Calculated properties

We ran ωB97M(2) with measured sublimation enthalpies on MoI4(g) + 2 HCHO(g) → Mo(s) + 2 CO(g) + 4 HI(g) (remark: the same calculation in ωB97M-V missed its lab check) and found that its enthalpy change of the reaction at 298 K is 0.37 eV.
When the reaction IrCp(CO)2(g) + 9/4 H2(g) → Ir(s) + 3/4 CpH(g) + 2 CO(g) + 5/4 CH4(g) is calculated with CCSD(T) with measured sublimation enthalpies, the enthalpy change of the reaction at 298 K is -0.38 eV.
When the reaction Ru(cymene)(tmm)(g) + 9 H2(g) + 3 NH3(g) → Ru(s) + 3 HCN(g) + 11 CH4(g) (cymene: p-cymene, tmm: trimethylenemethane) is calculated with ωB97M(2) with measured sublimation enthalpies (remark: the same calculation in ωB97M-V missed its lab check), the enthalpy change of the reaction at 298 K is -4.51 eV.